* Li2UF6 (space group P-31m, trigonal): r²SCAN+U m_e*[001] 31 mₑ
* Sr4Fe2WMoO12 (space group P-1): r²SCAN+U electron effective mass along a direction 3° from [100] 0.61 mₑ, electron effective mass m* along a direction tilted 10° from the reciprocal axis b* 6.9 mₑ
* K3Al2(AsO4)3 (space group Pna2_1, orthorhombic): r²SCAN electron effective mass along a 0.54 mₑ, m_e*[001] 0.55 mₑ, electron effective mass m_e* along the b direction 0.55 mₑ
* K2BaSbF (space group P4/mmm, tetragonal): r²SCAN+rVV10 m_e* (∥ ab) 0.18 mₑ, m_e*[001] 1.2 mₑ
* BaCu2ZrS4 (space group I222, orthorhombic): r²SCAN electron effective mass along a 0.60 mₑ, m_e*[001] 1.0 mₑ, electron effective mass m_e* along the b direction 1.3 mₑ
* RbBi2Br7 (space group P-1, triclinic): r²SCAN+rVV10 electron effective mass m_e* at 13° to [10−1] 0.89 mₑ, electron effective mass m_e* at 21° to [101] 1.9 mₑ, electron effective mass m* along a direction tilted 14° from the reciprocal axis b* 5.9 mₑ
* Cs3BaMn2Br9 (space group P-3m1): r²SCAN+U+rVV10 m_e* (∥ ab) 0.50 mₑ, m_e*[001] 0.54 mₑ
* smirnite (Bi2O2(TeO3)): r²SCAN+rVV10 m_e*[001] 0.53 mₑ, electron effective mass m_e* along the b direction 0.75 mₑ, electron effective mass along a 2.6 mₑ